Calculated properties

Calculations on the (110) surface of B2 ZrRu (Pm-3m) (13.7 Å film) with MACE-MPA-0 (machine-learned potential) yield a surface energy of 1.9 J/m².
With PET-OMat-S (machine-learned potential), we obtain for the (110) surface of Fe2PtPd (Pmmm) (4.3 Å film) a surface energy of 1.6 J/m².
With DFT (PBE), we obtain for Au₂Cu(0001) (P-3m1, no. 164) (t_film = 13.4 Å) a surface energy of 0.6 J/m².
Calculations on Mo₂As₂O(0001) (R-3m, no. 166) (t_film = 12.6 Å) with DFT (PBEsol) yield a surface energy of 0.7 J/m².